Relaxed structures from a DFT study of a regular Al-O bond near the interface of amorphous Al2O3 on SnO(001)

They can include metastable forms and reference structures, such as a clean host or a free molecule. Learned potentials proposed many of the starting structures, and made any amorphous part.

A reaction's end (Al50H2O123Sn48), relaxed in r2SCAN+rVV10:
223
Lattice="10.7281 0 0 0 10.7281 0 0 0 28.4067" pbc="T T T"
Sn 4.429 4.572 1.643
Sn 9.848 4.661 1.615
Sn 7.104 7.341 1.623
Sn 9.655 10.053 1.624
Sn 6.988 1.924 1.654
Sn 1.655 1.956 1.677
Sn 1.796 7.357 1.817
Sn 4.266 9.945 1.877
O 8.427 3.319 2.694
O 5.84 5.919 2.75
O 0.232 0.661 2.824
O 3.163 5.947 2.834
O 0.498 6.036 2.846
O 8.524 6.005 2.772
O 5.699 8.593 2.841
O 0.33 8.723 2.762
O 2.895 0.596 2.93
O 5.595 0.557 2.868
O 8.258 0.655 2.886
O 5.735 3.239 2.898
O 0.368 3.345 2.898
O 3.06 3.269 2.855
O 8.388 8.695 2.856
O 3.012 8.616 3.119
Sn 7.148 4.623 3.91
Sn 9.768 7.349 3.944
Sn 4.337 1.947 4.029
Sn 9.675 1.999 3.957
Sn 1.757 4.618 4
Sn 4.479 7.214 4.031
Sn 1.55 10.034 4.047
Sn 7.026 9.988 4.005
Sn 1.653 1.856 6.444
Sn 7.013 1.864 6.437
Sn 4.429 4.525 6.44
Sn 9.792 4.554 6.423
Sn 1.744 7.225 6.438
Sn 7.11 7.236 6.436
Sn 4.322 9.889 6.448
Sn 9.682 9.912 6.442
O 8.411 3.213 7.538
O 0.341 8.564 7.539
O 0.27 0.519 7.589
O 2.946 0.496 7.598
O 5.631 0.506 7.575
O 8.309 0.532 7.604
O 0.354 3.202 7.624
O 3.044 3.182 7.56
O 5.727 3.191 7.649
O 0.448 5.884 7.584
O 3.121 5.863 7.587
O 5.81 5.873 7.574
O 8.485 5.893 7.581
O 5.71 8.554 7.561
O 3.034 8.543 7.66
O 8.397 8.574 7.653
Sn 4.335 1.837 8.734
Sn 9.696 1.86 8.717
Sn 1.744 4.531 8.72
Sn 7.113 4.542 8.718
Sn 4.428 7.2 8.731
Sn 9.791 7.219 8.728
Sn 1.639 9.886 8.735
Sn 7.003 9.904 8.739
Sn 1.649 1.707 11.127
Sn 9.778 4.404 11.11
Sn 4.45 4.461 11.126
Sn 6.975 1.769 11.182
Sn 1.806 7.141 11.181
Sn 7.081 7.193 11.213
Sn 9.657 9.811 11.2
Sn 4.323 9.813 11.264
O 3.061 3.069 12.166
O 8.37 3.104 12.23
O 0.238 0.389 12.297
O 8.266 0.409 12.33
O 0.367 3.055 12.282
O 0.47 5.766 12.282
O 3.149 5.77 12.303
O 5.82 5.817 12.295
O 8.503 5.838 12.274
O 0.346 8.426 12.299
O 2.915 0.414 12.384
O 5.604 0.459 12.395
O 5.692 3.136 12.382
O 5.738 8.515 12.392
O 3.037 8.457 12.478
O 8.433 8.472 12.537
Sn 9.831 7.074 13.316
Sn 1.803 4.363 13.391
Sn 4.29 1.806 13.512
Sn 9.691 1.76 13.459
Sn 7.052 4.446 13.484
Sn 1.62 9.825 13.548
H 9.508 4.373 13.634
Sn 4.425 7.096 13.564
Sn 6.993 9.866 13.57
H 9.819 4.328 14.316
O 10.607 4.579 15.819
Al 10.486 6.545 15.922
O 1.604 6.286 16.11
O 3.155 8.86 16.459
Al 1.472 4.593 16.692
O 0.174 8.23 16.676
O 9.036 6.101 16.992
Al 1.961 7.764 16.985
O 2.716 3.554 17.132
O 8.972 0.1 17.346
Al 9.631 4.443 17.276
O 0.651 1.698 17.359
Al 3.945 9.841 17.623
O 8.719 3.019 17.665
O 5.891 4.09 17.722
Al 9.95 9.336 17.661
O 3.474 0.758 17.944
Al 9.786 1.569 17.928
Al 2.28 2.061 17.872
O 8.386 8.595 17.997
O 5.731 9.46 18.016
O 0.39 4.741 18.212
Al 7.413 10.268 18.223
Al 7.038 3.025 18.432
Al 8.433 6.912 18.438
O 4.441 6.741 18.533
O 6.782 1.282 18.746
O 1.798 7.162 18.695
O 6.832 6.696 18.968
Al 5.604 7.962 19.02
Al 5.819 5.196 19.068
O 3.144 9.368 19.15
O 0.057 9.475 19.237
Al 0.575 5.996 19.465
O 9.675 1.279 19.649
O 2.282 1.999 19.734
Al 3.319 6.217 19.748
O 9.524 6.253 19.651
Al 3.094 0.33 19.867
O 7.167 4.136 19.856
Al 1.662 8.634 19.97
O 7.756 10.165 20.01
O 1.975 5.092 20.289
Al 6.5 0.829 20.515
O 4.65 5.202 20.484
Al 9.615 10.133 20.488
O 4.638 0.634 20.704
O 0.619 7.345 20.834
O 5.752 8.453 20.75
Al 2.169 3.365 20.863
Al 10.057 2.077 21.123
O 3.07 7.419 21.079
O 1.956 10.057 21.127
Al 9.474 6.741 21.428
O 9.012 8.527 21.36
O 6.315 2.349 21.47
Al 7.316 3.937 21.626
Al 7.298 9.057 21.58
O 0.645 3.11 21.651
O 10.127 0.452 21.881
O 3.635 3.221 21.855
O 8.918 3.2 21.875
Al 4.694 1.845 22.018
O 7.929 5.857 21.952
Al 4.53 7.98 21.961
Al 1.561 6.475 22.122
O 6.926 0.004 22.15
Al 4.409 4.895 22.277
O 10.647 5.641 22.396
O 5.048 6.546 22.785
Al 2.157 9.536 22.787
Al 10.175 3.956 22.977
O 2.697 5.336 22.955
O 3.919 9.272 23.009
O 6.08 4.373 23.065
O 6.97 8.286 23.143
Al 6.789 6.391 23.197
O 1.557 7.899 23.27
Al 10.562 0.622 23.594
O 4.455 1.128 23.608
Al 7.449 0.652 23.667
O 1.427 10.668 23.89
O 10.552 2.343 23.979
O 7.35 2.311 24.173
O 9.011 10.721 24.176
O 9.173 4.446 24.39
Al 4.727 10.023 24.407
Al 5.923 3.393 24.729
O 4.059 3.715 24.703
Al 2.715 4.863 24.682
O 7.205 6.671 24.901
Al 6.99 8.484 24.95
O 6.474 10.44 24.872
Al 1.503 7.487 24.974
Al 3.795 1.873 25.149
O 1.129 4.34 25.246
O 5.192 8.443 25.298
Al 8.448 3.023 25.474
O 2.942 6.477 25.455
O 10.725 6.763 25.5
Al 0.546 2.583 25.627
Al 10.145 5.068 25.749
O 3.659 10.653 25.683
O 2.155 1.878 25.752
O 1.478 8.953 25.848
Al 1.742 0.042 25.857
O 5.355 2.074 25.944
O 0.023 0.631 26.022
O 7.043 4.062 25.954
Al 9.154 10.637 25.966
O 8.523 8.901 26.071
Al 4.375 7.24 26.336
Al 7.121 5.746 26.399
Al 6.38 0.779 26.481
O 8.083 1.226 26.471
O 9.911 3.363 26.501
Al 9.643 7.591 26.707
O 8.829 6.013 26.907
O 5.594 6.249 27.036
Al 3.94 10.023 27.442
O 3.473 8.27 27.465
Al 1.653 8.715 27.633
O 5.59 10.52 27.629
O 2.18 10.436 27.732
O 10.724 8.196 27.923

A reaction's end (Al50H2O123Sn48), relaxed in r2SCAN+rVV10:
223
Lattice="10.7281 0 0 0 10.7281 0 0 0 28.4067" pbc="T T T"
Sn 7.01 2.203 1.576
Sn 4.428 4.858 1.613
Sn 9.912 4.955 1.589
Sn 7.114 7.619 1.567
Sn 9.706 10.304 1.596
Sn 1.688 2.221 1.67
Sn 1.802 7.624 1.898
Sn 4.255 10.206 1.857
O 8.458 3.6 2.609
O 5.854 6.198 2.711
O 8.547 6.288 2.713
O 5.609 0.833 2.79
O 0.254 0.933 2.801
O 8.287 0.93 2.793
O 3.086 3.537 2.841
O 5.771 3.514 2.833
O 5.711 8.871 2.805
O 0.341 8.996 2.807
O 8.394 8.974 2.804
O 2.918 0.869 2.925
O 0.412 3.609 2.878
O 3.178 6.223 2.853
O 0.507 6.302 2.902
O 3.022 8.891 3.148
Sn 7.18 4.899 3.845
Sn 9.682 2.28 3.902
Sn 9.745 7.627 3.942
Sn 7.044 10.278 3.939
Sn 4.384 2.225 3.99
Sn 1.785 4.871 4.016
Sn 4.524 7.491 4.023
Sn 1.567 10.33 4.063
Sn 1.683 2.212 6.409
Sn 7.045 2.212 6.387
Sn 4.474 4.851 6.406
Sn 9.842 4.927 6.389
Sn 1.771 7.572 6.412
Sn 7.137 7.579 6.397
Sn 4.342 10.214 6.406
Sn 9.703 10.286 6.403
O 2.97 0.832 7.543
O 5.653 0.834 7.515
O 3.087 3.515 7.527
O 8.454 3.582 7.465
O 3.165 6.197 7.534
O 5.851 6.199 7.535
O 8.532 6.265 7.541
O 0.364 8.94 7.491
O 5.732 8.884 7.525
O 0.286 0.9 7.554
O 8.332 0.902 7.571
O 5.772 3.517 7.622
O 0.403 3.58 7.591
O 0.486 6.258 7.581
O 3.052 8.877 7.632
O 8.411 8.945 7.595
Sn 4.369 2.167 8.691
Sn 9.722 2.246 8.678
Sn 1.794 4.886 8.696
Sn 7.165 4.889 8.679
Sn 4.46 7.532 8.695
Sn 9.817 7.601 8.692
Sn 1.661 10.25 8.693
Sn 7.023 10.259 8.689
Sn 1.684 2.153 11.089
Sn 7 2.216 11.117
Sn 4.548 4.819 11.112
Sn 9.868 4.9 11.132
Sn 1.844 7.548 11.135
Sn 7.133 7.558 11.129
Sn 9.7 10.29 11.06
Sn 4.323 10.176 11.172
O 3.134 3.443 12.142
O 0.379 8.939 12.148
O 0.246 0.867 12.232
O 8.279 0.874 12.231
O 8.45 3.588 12.174
O 3.241 6.147 12.226
O 2.924 0.785 12.284
O 5.614 0.818 12.27
O 0.421 3.544 12.293
O 5.92 6.166 12.265
O 0.556 6.277 12.331
O 8.595 6.291 12.29
O 5.753 8.863 12.28
O 8.437 8.955 12.318
O 5.782 3.5 12.42
O 3.057 8.827 12.443
Sn 9.853 7.655 13.29
Sn 9.681 2.172 13.383
Sn 1.887 4.799 13.358
Sn 7.015 10.261 13.429
Sn 4.34 2.154 13.464
Sn 7.2 4.867 13.466
Sn 4.493 7.476 13.49
Sn 1.632 10.239 13.461
H 10.042 5.463 14.583
H 10.417 4.264 15.154
Al 10.335 6.571 15.809
O 10.661 3.685 15.932
O 1.335 5.984 16.192
O 3.098 8.526 16.5
O 0.153 8.093 16.687
Al 1.433 4.295 16.793
O 9.101 5.813 16.957
Al 1.868 7.473 17.019
O 2.686 3.268 17.209
Al 9.609 4.145 17.32
O 8.907 10.595 17.391
O 0.628 1.323 17.486
Al 3.891 9.533 17.645
O 8.671 2.757 17.744
Al 9.92 9.141 17.708
O 5.846 3.819 17.76
Al 2.256 1.756 17.926
O 3.453 0.459 17.972
Al 9.741 1.308 18
O 8.375 8.324 17.967
O 5.691 9.175 18.028
Al 7.359 10.005 18.242
O 0.342 4.446 18.259
Al 8.429 6.643 18.411
Al 6.985 2.757 18.481
O 4.415 6.457 18.577
O 1.748 6.888 18.722
O 6.728 1.013 18.782
O 6.821 6.425 18.932
Al 5.585 7.684 19.038
Al 5.784 4.938 19.097
O 3.111 9.081 19.187
O 0.013 9.223 19.289
Al 0.543 5.721 19.501
O 9.593 1.012 19.717
O 9.493 6 19.656
O 2.282 1.717 19.783
Al 3.295 5.947 19.8
Al 3.076 0.043 19.906
O 7.128 3.883 19.89
Al 1.62 8.37 20.005
O 7.711 9.872 20.02
O 1.952 4.817 20.302
Al 6.472 0.564 20.546
O 4.632 4.947 20.534
Al 9.577 9.883 20.541
O 4.616 0.359 20.744
O 5.724 8.168 20.771
Al 2.141 3.096 20.891
O 0.584 7.079 20.865
O 3.033 7.154 21.121
Al 10.016 1.82 21.176
O 1.929 9.789 21.157
Al 9.438 6.489 21.445
O 8.984 8.273 21.399
O 6.284 2.091 21.495
Al 7.265 8.794 21.599
O 0.606 2.863 21.661
Al 7.278 3.685 21.657
O 10.114 0.198 21.931
O 3.601 2.97 21.893
O 8.88 2.951 21.918
Al 4.662 1.593 22.038
O 7.894 5.615 21.972
Al 4.5 7.721 21.995
Al 1.523 6.233 22.173
O 6.93 10.481 22.166
Al 4.374 4.64 22.326
O 10.609 5.391 22.422
O 5.01 6.292 22.831
Al 2.131 9.288 22.821
Al 10.139 3.715 23.011
O 2.658 5.092 22.998
O 3.894 9.026 23.032
O 6.056 4.124 23.091
Al 6.757 6.146 23.223
O 6.922 8.041 23.163
O 1.524 7.656 23.317
Al 10.547 0.388 23.65
O 4.432 0.887 23.63
Al 7.43 0.42 23.684
O 1.418 10.433 23.917
O 10.539 2.119 24.002
O 7.33 2.076 24.206
O 8.984 10.489 24.205
O 9.149 4.213 24.429
Al 4.7 9.789 24.428
O 4.04 3.49 24.726
Al 2.693 4.64 24.732
Al 5.902 3.159 24.755
O 7.178 6.435 24.922
O 6.45 10.209 24.883
Al 1.482 7.26 25.03
Al 6.958 8.249 24.971
Al 3.772 1.641 25.166
O 1.106 4.121 25.296
O 5.164 8.216 25.322
Al 8.421 2.792 25.515
O 2.924 6.253 25.509
O 10.699 6.538 25.547
Al 0.524 2.364 25.655
O 3.644 10.436 25.704
O 2.133 1.658 25.761
Al 10.119 4.842 25.789
O 1.468 8.73 25.891
Al 1.725 10.549 25.876
O 10.725 0.405 26.012
O 5.331 1.844 25.965
O 7.013 3.835 25.984
Al 9.128 10.404 25.993
O 8.484 8.672 26.086
Al 7.091 5.522 26.425
Al 4.351 7.041 26.392
Al 6.361 0.544 26.486
O 8.062 0.997 26.499
O 9.886 3.133 26.539
Al 9.605 7.374 26.738
O 8.793 5.792 26.939
O 5.584 6.053 27.081
O 3.463 8.086 27.523
Al 3.914 9.841 27.474
O 5.59 10.282 27.637
Al 1.611 8.542 27.694
O 2.146 10.264 27.734
O 10.662 8.031 27.941

A reaction's end (Al50H2O123Sn48), relaxed in r2SCAN+rVV10:
223
Lattice="10.7281 0 0 0 10.7281 0 0 0 28.4067" pbc="T T T"
Sn 4.41 4.566 1.644
Sn 9.826 4.65 1.616
Sn 7.093 7.335 1.624
Sn 9.642 10.044 1.624
Sn 1.633 1.946 1.676
Sn 6.967 1.918 1.656
Sn 1.786 7.346 1.812
Sn 4.256 9.939 1.877
O 8.401 3.311 2.699
O 5.824 5.914 2.746
O 0.214 0.649 2.829
O 3.148 5.937 2.841
O 0.483 6.024 2.839
O 8.509 5.997 2.776
O 5.691 8.589 2.841
O 0.323 8.711 2.758
O 2.878 0.586 2.926
O 5.579 0.553 2.874
O 8.241 0.646 2.881
O 5.71 3.235 2.899
O 0.343 3.334 2.899
O 3.035 3.259 2.852
O 8.38 8.688 2.86
O 3.005 8.607 3.115
Sn 7.127 4.618 3.912
Sn 9.758 7.339 3.943
Sn 4.314 1.94 4.029
Sn 9.654 1.988 3.959
Sn 1.736 4.608 3.999
Sn 4.467 7.207 4.031
Sn 1.537 10.022 4.045
Sn 7.013 9.981 4.007
Sn 1.631 1.847 6.444
Sn 6.992 1.859 6.437
Sn 4.409 4.517 6.44
Sn 9.771 4.546 6.424
Sn 1.73 7.216 6.437
Sn 7.096 7.231 6.436
Sn 4.307 9.882 6.448
Sn 9.666 9.905 6.442
O 8.387 3.207 7.539
O 0.329 8.555 7.537
O 0.251 0.51 7.593
O 2.927 0.486 7.596
O 5.612 0.5 7.576
O 8.291 0.526 7.6
O 0.33 3.193 7.624
O 3.02 3.173 7.558
O 0.431 5.875 7.582
O 3.105 5.853 7.591
O 5.793 5.867 7.57
O 8.468 5.887 7.583
O 5.698 8.548 7.561
O 5.704 3.185 7.651
O 3.022 8.534 7.659
O 8.385 8.568 7.655
Sn 4.313 1.829 8.734
Sn 9.674 1.853 8.718
Sn 1.724 4.521 8.72
Sn 7.093 4.536 8.719
Sn 4.414 7.192 8.731
Sn 9.777 7.212 8.728
Sn 1.624 9.877 8.735
Sn 6.988 9.898 8.739
Sn 1.627 1.7 11.126
Sn 9.758 4.399 11.114
Sn 4.432 4.454 11.124
Sn 6.955 1.766 11.183
Sn 1.793 7.132 11.179
Sn 7.07 7.189 11.214
Sn 9.64 9.807 11.201
Sn 4.309 9.806 11.262
O 3.039 3.058 12.161
O 8.348 3.103 12.234
O 0.219 0.382 12.303
O 8.247 0.407 12.328
O 0.345 3.048 12.285
O 0.455 5.759 12.283
O 3.135 5.761 12.302
O 5.805 5.811 12.288
O 8.489 5.837 12.28
O 0.336 8.419 12.294
O 2.896 0.405 12.378
O 5.585 0.453 12.396
O 5.669 3.131 12.385
O 5.728 8.51 12.392
O 3.026 8.447 12.474
O 8.424 8.471 12.541
Sn 9.821 7.071 13.318
Sn 1.788 4.355 13.389
Sn 4.268 1.798 13.511
Sn 9.671 1.756 13.462
Sn 7.029 4.443 13.487
Sn 1.607 9.816 13.546
H 9.48 4.372 13.647
Sn 4.412 7.089 13.561
Sn 6.977 9.863 13.571
H 9.803 4.326 14.322
O 10.616 4.581 15.816
Al 10.495 6.546 15.919
O 1.614 6.288 16.103
O 3.166 8.862 16.454
Al 1.483 4.595 16.687
O 0.184 8.231 16.672
O 9.046 6.102 16.99
Al 1.972 7.766 16.979
O 2.728 3.558 17.127
O 8.985 0.103 17.341
Al 9.643 4.446 17.275
O 0.664 1.702 17.355
Al 3.957 9.843 17.617
O 8.731 3.021 17.663
O 5.904 4.093 17.718
Al 9.962 9.338 17.657
O 3.486 0.76 17.939
Al 9.798 1.571 17.925
Al 2.293 2.065 17.867
O 8.398 8.598 17.993
O 5.743 9.463 18.011
O 0.403 4.744 18.208
Al 7.426 10.271 18.219
Al 7.05 3.028 18.429
Al 8.445 6.915 18.436
O 4.455 6.743 18.528
O 6.794 1.285 18.742
O 1.812 7.164 18.689
O 6.845 6.699 18.966
Al 5.616 7.966 19.016
Al 5.831 5.2 19.064
O 3.158 9.37 19.146
O 0.07 9.477 19.232
Al 0.588 6 19.46
O 9.689 1.28 19.645
O 9.537 6.256 19.647
O 2.296 2.003 19.729
Al 3.332 6.22 19.743
Al 3.107 0.333 19.863
O 7.179 4.14 19.852
Al 1.675 8.637 19.965
O 7.769 10.168 20.006
O 1.987 5.096 20.286
Al 6.513 0.832 20.511
O 4.662 5.205 20.48
Al 9.629 10.137 20.484
O 4.651 0.637 20.7
O 5.765 8.457 20.746
O 0.632 7.348 20.828
Al 2.182 3.368 20.859
Al 10.071 2.079 21.12
O 3.083 7.422 21.074
O 1.969 10.06 21.122
Al 9.487 6.744 21.424
O 9.025 8.53 21.355
O 6.328 2.353 21.466
O 0.658 3.113 21.645
Al 7.329 3.94 21.621
Al 7.311 9.06 21.576
O 10.14 0.454 21.877
O 3.648 3.225 21.851
O 8.931 3.202 21.87
O 7.942 5.86 21.948
Al 4.707 1.848 22.014
Al 4.543 7.983 21.957
O 6.939 0.007 22.146
Al 1.575 6.478 22.116
Al 4.422 4.898 22.273
O 10.66 5.644 22.391
O 5.062 6.55 22.78
Al 2.17 9.54 22.781
Al 10.188 3.959 22.972
O 2.71 5.339 22.951
O 3.932 9.276 23.004
O 6.093 4.377 23.061
O 6.983 8.289 23.139
Al 6.802 6.394 23.193
O 1.57 7.902 23.264
Al 10.575 0.626 23.591
O 4.468 1.131 23.605
Al 7.46 0.656 23.663
O 1.441 10.672 23.884
O 10.565 2.347 23.973
O 7.363 2.314 24.17
O 9.022 10.725 24.172
O 9.186 4.45 24.385
Al 4.739 10.027 24.403
Al 5.936 3.397 24.725
O 4.072 3.718 24.699
Al 2.728 4.867 24.678
O 7.217 6.674 24.897
Al 7.002 8.487 24.945
O 6.486 10.442 24.869
Al 1.516 7.489 24.968
Al 3.808 1.876 25.146
O 1.142 4.344 25.241
O 5.203 8.446 25.294
Al 8.461 3.028 25.47
O 2.954 6.48 25.45
O 0.009 6.766 25.495
Al 0.559 2.587 25.621
O 2.168 1.882 25.748
Al 10.157 5.071 25.743
O 3.671 10.657 25.679
O 1.491 8.956 25.841
Al 1.755 0.046 25.851
O 5.368 2.077 25.941
O 0.035 0.634 26.014
O 7.056 4.065 25.95
Al 9.166 10.64 25.962
O 8.535 8.904 26.066
Al 4.386 7.243 26.332
Al 7.132 5.75 26.396
Al 6.391 0.781 26.479
O 8.095 1.228 26.469
O 9.924 3.366 26.495
Al 9.655 7.594 26.701
O 8.841 6.016 26.902
O 5.605 6.252 27.032
Al 3.951 10.026 27.439
O 3.483 8.273 27.462
Al 1.664 8.719 27.626
O 5.6 10.522 27.626
O 2.19 10.44 27.725
O 0.007 8.201 27.916

A reaction's end (Al50H2O123Sn48), relaxed in r2SCAN+rVV10:
223
Lattice="10.7281 0 0 0 10.7281 0 0 0 28.4067" pbc="T T T"
Sn 7.016 2.306 1.536
Sn 7.103 7.716 1.532
Sn 4.402 4.959 1.592
Sn 9.914 5.053 1.575
Sn 9.723 10.388 1.57
Sn 1.695 2.311 1.653
Sn 4.252 10.3 1.838
Sn 1.791 7.702 1.918
O 8.454 3.699 2.586
O 5.619 0.934 2.746
O 8.301 1.028 2.742
O 5.832 6.3 2.678
O 8.53 6.387 2.685
O 0.264 1.018 2.779
O 3.078 3.624 2.831
O 5.766 3.616 2.786
O 5.711 8.971 2.782
O 0.339 9.082 2.807
O 8.391 9.073 2.764
O 2.929 0.96 2.908
O 0.413 3.692 2.852
O 3.158 6.308 2.867
O 0.484 6.386 2.912
O 3.022 8.982 3.132
Sn 7.166 4.999 3.81
Sn 9.681 2.372 3.871
Sn 9.72 7.724 3.927
Sn 7.051 10.382 3.897
Sn 4.396 2.321 3.961
Sn 1.772 4.949 4.014
Sn 4.527 7.588 4.006
Sn 1.572 10.427 4.049
Sn 7.058 2.339 6.333
Sn 9.825 5.062 6.342
Sn 1.697 2.323 6.362
Sn 4.457 4.96 6.361
Sn 1.752 7.682 6.366
Sn 7.117 7.703 6.351
Sn 4.351 10.32 6.357
Sn 9.711 10.42 6.351
O 5.676 0.948 7.449
O 8.451 3.721 7.423
O 0.359 9.066 7.438
O 2.995 0.935 7.495
O 0.307 1.025 7.509
O 8.355 1.043 7.524
O 3.088 3.618 7.495
O 0.403 3.707 7.512
O 3.134 6.299 7.487
O 5.821 6.314 7.482
O 0.454 6.386 7.543
O 8.504 6.404 7.499
O 5.725 8.999 7.497
O 8.402 9.086 7.525
O 5.772 3.631 7.561
O 3.044 8.98 7.57
Sn 4.387 2.275 8.637
Sn 9.735 2.383 8.625
Sn 1.774 5.001 8.646
Sn 7.146 5.016 8.631
Sn 4.439 7.641 8.649
Sn 9.796 7.742 8.639
Sn 1.669 10.363 8.639
Sn 7.032 10.389 8.636
Sn 1.742 2.287 10.977
Sn 7.014 2.366 11.04
Sn 9.838 5.134 11.045
Sn 9.722 10.44 10.966
Sn 4.516 4.947 11.054
Sn 1.798 7.678 11.074
Sn 7.1 7.708 11.07
Sn 4.345 10.28 11.099
O 0.296 1.038 12.127
O 3.131 3.552 12.102
O 0.424 3.714 12.099
O 8.465 3.78 12.107
O 0.369 9.11 12.059
O 2.972 0.893 12.194
O 5.667 0.937 12.168
O 8.341 1.089 12.19
O 3.182 6.254 12.168
O 5.863 6.292 12.199
O 8.533 6.482 12.248
O 8.404 9.159 12.178
O 5.791 3.622 12.335
O 0.494 6.437 12.284
O 5.733 8.982 12.258
O 3.038 8.936 12.359
Sn 9.741 2.384 13.191
Sn 1.819 4.925 13.288
Sn 9.808 7.856 13.289
Sn 4.366 2.265 13.382
Sn 7.183 5.029 13.4
Sn 4.452 7.59 13.429
Sn 1.642 10.375 13.366
Sn 7.042 10.413 13.354
H 9.989 5.639 14.531
H 10.452 3.035 15.269
Al 10.351 6.402 15.888
O 10.659 3.618 16.03
O 1.36 5.859 16.257
O 3.085 8.432 16.536
O 0.142 7.96 16.706
Al 1.44 4.183 16.856
O 9.086 5.698 17.021
Al 1.87 7.365 17.054
O 2.688 3.142 17.237
Al 9.591 4.041 17.388
O 8.904 10.486 17.417
O 0.623 1.194 17.507
Al 9.917 9.027 17.726
Al 3.892 9.428 17.678
O 8.661 2.639 17.772
O 5.835 3.716 17.796
O 3.453 0.352 18.009
Al 9.738 1.193 18.033
Al 2.248 1.636 17.957
O 8.371 8.22 18.003
O 5.69 9.072 18.055
O 0.337 4.356 18.305
Al 7.358 9.898 18.273
Al 6.975 2.652 18.512
Al 8.421 6.544 18.462
O 4.409 6.358 18.606
O 6.723 0.909 18.81
O 1.744 6.8 18.762
O 6.812 6.329 18.975
Al 5.782 4.839 19.129
Al 5.576 7.587 19.073
O 3.125 8.976 19.227
O 0.013 9.122 19.308
Al 0.543 5.633 19.545
O 9.493 5.906 19.702
O 9.593 0.912 19.75
O 2.276 1.615 19.812
Al 3.297 5.853 19.839
O 7.136 3.789 19.913
Al 3.08 10.67 19.938
Al 1.622 8.275 20.033
O 7.713 9.775 20.05
O 1.956 4.723 20.33
Al 6.471 0.468 20.574
O 4.637 4.854 20.569
Al 9.583 9.789 20.569
O 4.616 0.267 20.774
O 5.722 8.078 20.801
Al 2.139 3 20.916
O 0.586 6.99 20.903
Al 10.015 1.726 21.208
O 3.034 7.059 21.158
O 1.925 9.696 21.182
O 8.986 8.183 21.434
O 6.284 2.002 21.516
Al 9.44 6.401 21.486
Al 7.266 8.705 21.626
O 0.602 2.776 21.681
Al 7.278 3.595 21.683
O 3.597 2.881 21.919
O 8.878 2.859 21.947
O 10.119 0.105 21.962
O 7.893 5.524 22.004
Al 4.501 7.632 22.03
Al 4.662 1.507 22.061
Al 1.525 6.148 22.212
O 6.931 10.393 22.191
Al 4.371 4.549 22.361
O 10.612 5.303 22.457
Al 2.13 9.201 22.847
O 5.008 6.202 22.865
Al 10.137 3.627 23.038
O 2.657 5.004 23.033
O 6.056 4.033 23.116
O 3.894 8.943 23.057
O 6.917 7.953 23.188
Al 6.755 6.059 23.251
O 1.526 7.571 23.35
Al 7.431 0.339 23.706
Al 10.549 0.305 23.684
O 4.438 0.806 23.654
O 1.425 10.354 23.938
O 10.543 2.04 24.025
O 7.331 1.993 24.234
O 8.982 10.408 24.228
O 9.149 4.13 24.458
Al 4.701 9.709 24.451
Al 5.904 3.076 24.782
O 4.043 3.411 24.752
Al 2.696 4.56 24.768
O 7.174 6.352 24.948
O 6.449 10.127 24.903
Al 6.954 8.167 24.994
Al 1.484 7.178 25.064
Al 3.775 1.56 25.188
O 1.106 4.043 25.33
O 5.161 8.135 25.344
Al 8.419 2.711 25.545
O 2.926 6.174 25.546
O 10.698 6.459 25.576
Al 0.525 2.287 25.679
O 3.647 10.362 25.725
O 2.133 1.582 25.776
Al 10.118 4.763 25.817
O 1.474 8.654 25.914
Al 1.728 10.473 25.891
O 10.725 0.325 26.018
O 5.332 1.762 25.992
O 7.011 3.755 26.011
Al 9.127 10.321 26.016
O 8.477 8.592 26.102
Al 4.35 6.972 26.427
Al 6.363 0.46 26.504
O 8.063 0.916 26.524
Al 7.089 5.442 26.451
O 9.885 3.052 26.568
Al 9.598 7.299 26.758
O 8.789 5.714 26.962
O 5.589 5.985 27.113
Al 3.911 9.778 27.496
O 3.464 8.024 27.556
Al 1.6 8.487 27.72
O 2.14 10.206 27.742
O 5.599 10.19 27.651
O 10.644 7.983 27.952
